Relaxed structures from a DFT study of the reaction O-H* + TaCl5 → O-TaCl4* + HCl (first ligand exchange) on hydroxylated monoclinic ZrO2(-111), with 4.5 bridging OH per nm²

They can include metastable forms and reference structures, such as a clean host or a free molecule. Learned potentials proposed many of the starting structures, and made any amorphous part.

A slab (Cl4H11O78TaZr36), relaxed in r2SCAN+rVV10 with the first 45 atoms held:
130
Lattice="11.9703 0 0 -4.9808 11.1149 0 0 0 27.5" pbc="T T F"
H 0.136 2.003 6.001
H 6.455 5.707 6.001
H 0.808 9.414 6
H 7.439 2.711 6.131
H 1.79 6.416 6.131
H -3.862 10.115 6.135
O -0.314 2.757 6.399
O 6.005 6.461 6.4
O 0.357 10.167 6.4
O 7.946 3.331 6.665
O 2.297 7.037 6.664
O -3.355 10.739 6.665
O 10.665 0.424 7.316
O 5.014 4.129 7.315
O -0.636 7.834 7.316
O 4.149 0.677 7.63
O 8.146 0.699 7.563
Zr 9.684 2.355 7.648
O -1.501 4.382 7.631
O 2.496 4.404 7.561
Zr 4.033 6.059 7.648
O -3.155 8.109 7.562
O 4.819 8.087 7.63
Zr -1.617 9.764 7.647
Zr 3.741 2.632 8.046
Zr -1.91 6.337 8.046
Zr 4.411 10.042 8.046
Zr 6.226 0.108 8.101
Zr 0.575 3.813 8.1
Zr 6.894 7.518 8.101
O 1.751 2.014 8.175
O 8.07 5.719 8.178
O 2.42 9.424 8.178
Zr 0.501 0.4 8.405
Zr 6.821 4.106 8.405
Zr 1.17 7.811 8.405
O 5.89 2.14 8.743
O 0.24 5.845 8.743
O 6.559 9.55 8.743
O -0.659 2.231 9.026
O 5.661 5.936 9.027
O 0.01 9.641 9.027
O 8.57 3.07 9.241
O 2.919 6.775 9.241
O -2.731 10.48 9.241
O 3.801 3.022 9.987
O -1.851 6.72 9.989
O 4.48 10.457 9.98
O 6.677 0.209 10.314
O 1.044 3.896 10.314
O 7.355 7.597 10.31
O 0.243 0.314 10.546
O 6.569 4.027 10.541
O 0.908 7.73 10.552
Zr -0.085 5.738 10.846
Zr 5.552 2.043 10.853
Zr 6.225 9.439 10.852
O 4.241 0.46 11.01
O -1.403 4.168 10.988
O 4.905 7.888 10.974
Zr -0.262 2.332 11.137
Zr 6.037 6.048 11.169
Zr 2.964 7.282 11.248
Zr 0.377 9.772 11.198
Zr 8.627 3.573 11.255
Zr -2.677 10.95 11.273
O 4.095 5.445 11.418
O -1.552 9.118 11.442
O 9.761 1.745 11.465
Zr 8.427 0.168 11.557
Zr 2.798 3.859 11.595
Zr -2.883 7.552 11.585
O 1.805 1.859 11.875
O 8.103 5.573 11.895
O 2.43 9.332 11.861
O 7.314 2.002 12.095
O 1.664 5.692 12.096
O -4.012 9.383 12.098
O 5.183 10.293 12.449
O 4.55 2.88 12.451
O -1.131 6.546 12.453
O -0.146 2.924 13.136
O 6.144 6.644 13.157
O 3.34 7.431 13.349
O 0.441 10.319 13.256
O 9.016 3.681 13.442
O -2.322 11.003 13.402
O 8.128 0.114 13.69
O 2.449 3.748 13.71
O -3.193 7.457 13.7
Zr 1.617 1.731 14.009
Zr 2.189 9.209 14.01
O 0.215 0.231 14.142
O 6.576 3.869 14.105
Zr 7.839 5.508 14.053
O 0.912 7.582 14.122
Zr 7.849 2.115 14.261
Zr 2.121 5.833 14.268
Zr -3.596 9.5 14.309
Zr 4.588 3.371 14.419
Zr -1.065 6.971 14.392
Zr 5.241 10.747 14.388
O 4.181 5.32 14.58
Zr -1.167 3.6 14.677
Zr 4.975 7.331 14.725
O 6.458 8.972 14.803
O 9.827 1.682 14.898
O 0.224 5.231 14.873
O -1.515 8.909 14.888
O 3.441 1.711 14.977
Zr -0.718 10.838 14.96
O -2.3 5.413 15.109
O 3.985 9.217 15.072
O 6.02 1.516 15.263
O 0.48 2.557 15.714
O 6.65 6.286 15.703
O 1.053 9.779 15.694
O 3.027 6.862 15.965
O -2.826 10.602 15.968
O 7.885 2.912 16.311
H 0.992 3.098 16.325
H 6.441 5.63 16.383
H 1.74 0.175 16.499
H 2.596 7.569 16.458
H 1.48 10.078 16.509
Ta 6.598 1.958 17.141
Cl 4.905 3.769 17.063
Cl 8.054 0.113 17.464
Cl 4.622 0.413 17.617
Cl 6.815 2.59 19.369

A slab (Cl4H11O78TaZr36), relaxed in r2SCAN+rVV10 with the first 45 atoms held:
130
Lattice="11.9703 0 0 -4.9808 11.1149 0 0 0 27.5" pbc="T T F"
H 0.136 2.003 6.001
H 6.455 5.707 6.001
H 0.808 9.414 6
H 7.439 2.71 6.131
H 1.79 6.416 6.131
H -3.862 10.115 6.135
O -0.314 2.757 6.399
O 6.005 6.461 6.4
O 0.357 10.167 6.4
O 7.946 3.331 6.665
O 2.297 7.037 6.664
O -3.355 10.739 6.665
O 10.665 0.424 7.316
O 5.014 4.129 7.315
O -0.636 7.834 7.316
O 4.15 0.677 7.63
O 8.146 0.699 7.563
Zr 9.684 2.355 7.648
O -1.501 4.382 7.631
O 2.496 4.404 7.561
Zr 4.033 6.059 7.648
O -3.154 8.109 7.562
O 4.819 8.087 7.63
Zr -1.617 9.764 7.648
Zr 3.741 2.632 8.046
Zr -1.91 6.337 8.046
Zr 4.411 10.042 8.046
Zr 6.226 0.108 8.101
Zr 0.575 3.813 8.1
Zr 6.894 7.518 8.101
O 1.75 2.014 8.175
O 8.07 5.719 8.178
O 2.42 9.424 8.178
Zr 0.501 0.4 8.405
Zr 6.821 4.106 8.405
Zr 1.17 7.811 8.405
O 5.89 2.14 8.743
O 0.24 5.845 8.743
O 6.559 9.55 8.743
O -0.659 2.231 9.026
O 5.661 5.936 9.027
O 0.01 9.641 9.027
O 8.57 3.07 9.241
O 2.919 6.775 9.241
O -2.731 10.48 9.24
O 3.801 3.022 9.987
O -1.851 6.719 9.989
O 4.48 10.457 9.98
O 6.677 0.209 10.314
O 1.044 3.896 10.314
O 7.355 7.598 10.31
O 0.242 0.314 10.546
O 6.568 4.026 10.542
O 0.908 7.73 10.553
Zr -0.085 5.737 10.845
Zr 5.552 2.043 10.853
Zr 6.225 9.439 10.852
O 4.241 0.46 11.009
O -1.403 4.167 10.988
O 4.905 7.888 10.973
Zr -0.263 2.332 11.137
Zr 6.037 6.048 11.169
Zr 2.964 7.282 11.248
Zr 0.377 9.772 11.198
Zr 8.627 3.573 11.255
Zr -2.677 10.95 11.273
O 4.095 5.445 11.418
O -1.552 9.118 11.441
O 9.761 1.745 11.464
Zr 8.426 0.167 11.557
Zr 2.797 3.858 11.595
Zr -2.883 7.552 11.585
O 1.805 1.859 11.875
O 8.103 5.573 11.895
O 2.43 9.332 11.861
O 7.314 2.002 12.095
O 1.664 5.692 12.097
O -4.012 9.382 12.098
O 5.182 10.293 12.449
O 4.55 2.879 12.451
O -1.13 6.546 12.453
O -0.147 2.923 13.137
O 6.143 6.642 13.157
O 3.34 7.431 13.349
O 0.44 10.318 13.256
O 9.016 3.68 13.442
O -2.323 11.003 13.402
O 8.127 0.114 13.69
O 2.449 3.748 13.71
O -3.194 7.456 13.7
Zr 1.616 1.731 14.008
Zr 2.188 9.209 14.01
O 0.214 0.231 14.142
O 6.576 3.868 14.105
Zr 7.838 5.508 14.053
O 0.913 7.582 14.125
Zr 7.849 2.115 14.26
Zr 2.122 5.832 14.267
Zr -3.597 9.5 14.308
Zr 4.587 3.371 14.419
Zr -1.065 6.971 14.392
Zr 5.24 10.747 14.388
O 4.18 5.319 14.578
Zr -1.167 3.6 14.677
Zr 4.974 7.331 14.726
O 6.457 8.971 14.803
O 9.827 1.681 14.898
O 0.224 5.23 14.873
O -1.516 8.909 14.888
O 3.44 1.711 14.976
Zr -0.72 10.837 14.961
O -2.3 5.413 15.11
O 3.984 9.217 15.073
O 6.02 1.517 15.263
O 0.48 2.555 15.714
O 6.65 6.286 15.703
O 1.052 9.78 15.694
O 3.031 6.862 15.965
O -2.825 10.602 15.968
O 7.885 2.912 16.311
H 0.991 3.095 16.327
H 6.442 5.631 16.385
H 1.742 0.175 16.499
H 2.603 7.571 16.458
H 1.479 10.079 16.509
Ta 6.598 1.959 17.141
Cl 4.905 3.769 17.063
Cl 8.053 0.114 17.465
Cl 4.621 0.414 17.617
Cl 6.814 2.592 19.368

A slab (Cl4H11O78TaZr36), relaxed in r2SCAN+rVV10 with the first 45 atoms held:
130
Lattice="11.9703 0 0 -4.9808 11.1149 0 0 0 27.5" pbc="T T F"
H 0.136 2.003 6.001
H 6.455 5.707 6.001
H 0.808 9.414 6
H 7.439 2.711 6.131
H 1.79 6.416 6.131
H -3.862 10.115 6.135
O -0.314 2.757 6.399
O 6.005 6.461 6.4
O 0.357 10.167 6.4
O 7.946 3.331 6.665
O 2.297 7.037 6.664
O -3.355 10.739 6.665
O 10.665 0.424 7.316
O 5.014 4.129 7.315
O -0.636 7.834 7.316
O 4.149 0.677 7.63
O 8.146 0.699 7.563
Zr 9.684 2.355 7.648
O -1.501 4.382 7.631
O 2.496 4.404 7.561
Zr 4.033 6.059 7.648
O -3.155 8.109 7.562
O 4.819 8.087 7.63
Zr -1.617 9.764 7.647
Zr 3.741 2.632 8.046
Zr -1.91 6.337 8.046
Zr 4.411 10.042 8.046
Zr 6.226 0.108 8.101
Zr 0.575 3.813 8.1
Zr 6.894 7.518 8.101
O 1.751 2.014 8.175
O 8.07 5.719 8.178
O 2.42 9.424 8.178
Zr 0.501 0.4 8.405
Zr 6.821 4.106 8.405
Zr 1.17 7.811 8.405
O 5.89 2.14 8.743
O 0.24 5.845 8.743
O 6.559 9.55 8.743
O -0.659 2.231 9.026
O 5.661 5.936 9.027
O 0.01 9.641 9.027
O 8.57 3.07 9.241
O 2.919 6.775 9.241
O -2.731 10.48 9.241
O 3.797 3.016 9.977
O -1.86 6.7 9.989
O 4.469 10.429 9.997
O 6.69 0.19 10.317
O 1.02 3.902 10.306
O 7.354 7.59 10.328
O 0.236 0.314 10.541
O 6.571 4.02 10.544
O 0.916 7.73 10.545
Zr 5.562 2.027 10.839
Zr -0.092 5.738 10.841
Zr 6.22 9.445 10.868
O 4.249 0.467 11.021
O 4.918 7.876 11.018
O -1.408 4.166 11.062
Zr -0.272 2.332 11.153
Zr 6.042 6.036 11.175
Zr 0.392 9.751 11.167
Zr -2.682 10.964 11.249
Zr 8.62 3.533 11.285
Zr 2.971 7.268 11.257
O 9.75 1.726 11.438
O 4.09 5.442 11.403
O -1.565 9.133 11.396
Zr 8.439 0.153 11.604
Zr 2.774 3.874 11.563
Zr -2.878 7.57 11.584
O 1.784 1.88 11.851
O 8.109 5.534 11.928
O 2.462 9.296 11.898
O 7.293 1.989 12.104
O 1.651 5.701 12.097
O -3.997 9.406 12.1
O 4.543 2.933 12.407
O -1.103 6.614 12.428
O 5.219 10.306 12.482
O -0.224 2.805 13.188
O 6.097 6.526 13.193
O 0.441 10.197 13.179
O 3.334 7.35 13.386
O -2.321 11.066 13.377
O 8.97 3.561 13.556
O 8.17 0.1 13.727
O 2.442 3.749 13.662
O -3.226 7.456 13.674
Zr 1.552 1.757 14.007
Zr 2.17 9.189 14.033
Zr 7.828 5.483 14.059
O 0.241 0.178 14.212
Zr 2.155 5.798 14.314
O 0.947 7.576 14.283
Zr -3.559 9.487 14.313
Zr 7.631 2.048 14.365
Zr 4.549 3.252 14.354
O 6.568 3.874 14.375
Zr -1.068 7.001 14.361
Zr 5.289 10.647 14.473
O 5.714 1.438 14.583
O 0.188 5.21 14.75
O -1.486 8.932 14.739
Zr -1.169 3.679 14.753
O 4.179 5.223 14.771
Zr 4.967 7.255 14.78
O 6.468 8.901 14.76
Zr -0.706 10.952 14.77
O 3.31 1.759 15.121
O -2.321 5.478 15.068
O 3.985 9.155 15.081
O 9.651 1.569 15.317
O 0.5 2.588 15.649
O 6.702 6.328 15.747
O 1.007 9.99 15.695
O 3.039 6.845 16.025
O -2.669 10.53 15.995
H 0.313 2.059 16.436
H 1.506 10.362 16.442
H 1.841 0.087 16.499
O 7.572 2.24 16.536
H 6.584 5.702 16.47
H 2.61 7.586 16.469
Cl 11.152 0.149 17.296
Ta 9.06 1.574 17.297
Cl -1.624 3.682 17.36
Cl 3.085 10.606 17.785
Cl 8.855 2.105 19.552
